{"compound": "A15 triniobium germanide(211) slab", "method": "r²SCAN", "work function [eV]": 3.8}
{"compound": "V-phase Nb4Ni4Si7(501) slab", "system": "non-spin-polarized", "method": "r²SCAN", "work function [eV]": 4.5}
{"compound": "monoclinic Cr3Rh7(100) slab", "space_group": "C2/m, No. 12", "method": "r²SCAN", "work function [eV]": 4.3}
{"compound": "FeSi-type ZrSb(110) slab", "method": "r²SCAN", "work function [eV]": 4.5}
{"compound": "Ti6ON5", "space_group": "C2/m", "system": "(10-1) surface", "method": "r²SCAN", "work function [eV]": 2.6}
{"compound": "trigonal Pd4Cu3Al2(01-12) slab", "space_group": "P-3m1, No. 164", "method": "r²SCAN", "work function [eV]": 4.6}
{"compound": "hexagonal NbVInC(10-10) slab", "space_group": "P6_3mc, No. 186", "method": "GGA-PBEsol", "work function [eV]": 4.1}
{"compound": "cubic Nb6AlSn(221) slab", "space_group": "Pm-3, No. 200", "method": "r²SCAN", "work function [eV]": 3.9}
{"compound": "orthorhombic Er3Ag2Ga9(123) slab", "space_group": "Immm, No. 71", "method": "r²SCAN", "work function [eV]": 4.2}
{"compound": "orthorhombic Ca2NiRh4B4(133) slab", "space_group": "Fmmm, No. 69", "system": "non-spin-polarized", "method": "r²SCAN", "work function [eV]": 3.9}
{"compound": "D022 NbAl3", "space_group": "I4/mmm", "system": "(101) surface", "method": "r2SCAN+rVV10", "work function [eV]": 4.5}
{"compound": "TaGe", "space_group": "P213", "system": "(201) surface", "method": "GGA-PBEsol", "work function [eV]": 4.4}